* SrZnCl<sub>4</sub> (space group I4<sub>1</sub>/a), (001) slab, 10.7 Å thick film: DFT-HSE06 surface energy σ 0.17 J/m^2
* LaCu2GaSn (space group P4/nmm), (100) surface, 8.7 Å film: SevenNet-0 (machine-learned potential) (remark: doubtful: the cells may differ in a second way, such as a distortion that only some of them made, so their differences needn't come from the stated change) surface energy σ 0.84 J/m^2
* HfPdNiAl (space group P6<sub>3</sub>mc), (11-20) slab, 10.4 Å thick film: PET-OMat-S (machine-learned potential) surface energy σ 1.79 J/m^2
* Sr<sub>2</sub>OsH<sub>6</sub> (space group Fm-3m), (110) slab, 10.7 Å thick film: DFT-r2SCAN surface energy σ 0.80 J/m^2
* Cs2RbScF6 (space group Fm-3m), (110) surface, 9.9 Å film: DFT (LDA) (remark: doubtful: it includes the strain energy of another functional's geometry) surface energy σ 0.38 J/m^2
* InGa<sub>3</sub>AlP<sub>5</sub> (space group Imm2), (100) slab, 3.9 Å thick film: DFT-HSE06 (remark: doubtful: it includes the strain energy of another functional's geometry) surface energy σ 0.65 J/m^2
* BaPt<sub>3</sub> (space group R-3m), (11-20) slab, 4.5 Å thick film: r2SCAN+SOC (remark: doubtful: it includes the strain energy of another functional's geometry) surface energy σ 1.38 J/m^2
* NbAs2 (space group C2/m), (100) surface, 4.1 Å film: DFT-PBEsol surface energy σ 1.26 J/m^2
* MgLaCu2Al (space group I-4m2), (100) surface, 4.1 Å film: PET-OMat-S (machine-learned potential) surface energy σ 0.98 J/m^2
* Ag<sub>2</sub>GeS<sub>2</sub>Se (space group Cmc2<sub>1</sub>), (100) slab, 17.7 Å thick film: DFT-r2SCAN surface energy σ 0.19 J/m^2
* Ru<sub>5</sub>Rh (space group P-6m2), (11-20) slab, 6.7 Å thick film: PET-MAD-S 1.6 (machine-learned potential) surface energy σ 3.36 J/m^2
* InMnGaF6 (space group P312), (11-20) surface, 5.4 Å film: PET-OMat-S (machine-learned potential) surface energy σ 0.23 J/m^2
* Au<sub>3</sub>Ag (space group I4/mmm), (100) slab, 6.1 Å thick film: mBEEF (remark: doubtful: it includes the strain energy of another functional's geometry) surface energy σ 0.88 J/m^2
* ScAuAgGa (space group F-43m), (110) slab, 4.6 Å thick film: PET-OMAD-S (machine-learned potential) surface energy σ 1.08 J/m^2
* VWAl (space group P3m1), (11-20) slab, 10.8 Å thick film: MS0 (remark: doubtful: it includes the strain energy of another functional's geometry) surface energy σ 2.72 J/m^2
* BaCa<sub>2</sub>Br<sub>6</sub> (space group P-31m), (11-20) slab, 14.7 Å thick film: WC (remark: doubtful: it includes the strain energy of another functional's geometry) surface energy σ 0.22 J/m^2